First-principles data

1. carbon-depositing step CNH* → NH* + C* on silicon-terminated TaSi₂(101̄2): optB88-vdW//rev-vdW-DF2 (remark: not checked against measurements; the surface itself rearranges) energy of reaction with all species adsorbed separately -0.63 eV
2. 3C-silicon carbide, Zn_C, optimal growth conditions for doping, Zn at 0 eV and C at -0.59 eV on a chemical-potential scale where the pure elements are 0: r2SCAN with HSE06 band edges (remark: not converged with the cell's size; not checked against measurements) E_f(q = +2, EF = E_VBM) 3.86 eV, E_f(q = +1, EF = E_VBM) 4.88 eV, E_f(q = 0, EF = E_VBM) 6.76 eV, E_f(q = -1, EF = E_VBM) 9.07 eV, E_f(q = -2, EF = E_VBM) 12.01 eV, E_form (EF at midgap) 5.99 eV